{"compound": "PtThSi", "space_group": "I4₁md", "method": "rev-vdW-DF2", "E_f [eV/atom]": -1.17}
{"compound": "Na₆H₂TeS", "space_group": "Fm3̄m", "method": "r²SCAN+rVV10", "E_f [eV/atom]": -0.80}
{"compound": "MgLa₂Si₃O₁₀", "space_group": "P1̄", "method": "r2SCAN", "E_f [eV/atom]": -3.27}
{"compound": "Ga₃MoGe", "space_group": "R3̄m", "method": "r2SCAN", "E_f [eV/atom]": -0.07}
{"compound": "PbFCl-type barium hydride chloride", "method": "r²SCAN+D3", "E_f [eV/atom]": -1.92}
{"compound": "BiRbCs₂O₄", "space_group": "Pmmn", "method": "r²SCAN+rVV10", "E_f [eV/atom]": -1.42}
{"compound": "CaBaGe", "space_group": "P4/nmm", "method": "r²SCAN+rVV10", "E_f [eV/atom]": -0.73}
{"compound": "AuPd₃BaK", "space_group": "R3m", "method": "r2SCAN", "E_f [eV/atom]": -0.49}
{"compound": "Zn₇Ir₄Y₃", "space_group": "Immm", "method": "r2SCAN", "E_f [eV/atom]": -0.52}
{"compound": "Mg2BeP2", "space_group": "P63/mmc", "method": "r2SCAN", "E_f [eV/atom]": -0.61}
{"compound": "AuTlTe₂", "space_group": "P4/mbm", "method": "r²SCAN+rVV10", "E_f [eV/atom]": -0.17}
{"compound": "AgLu₂NaO₄", "space_group": "P3̄m1", "method": "r2SCAN", "E_f [eV/atom]": -2.76}
{"compound": "BaZnO2", "space_group": "P3221", "method": "r²SCAN+rVV10", "E_f [eV/atom]": -2.31}
{"compound": "K3OBr", "space_group": "P63/mmc", "method": "vdW-DF-cx", "E_f [eV/atom]": -1.37}
{"compound": "ZnAg₂Tm", "space_group": "Fm3̄m", "method": "r2SCAN", "E_f [eV/atom]": -0.24}
{"compound": "PbLi₂F₄", "space_group": "I422", "method": "r2SCAN", "E_f [eV/atom]": -2.79}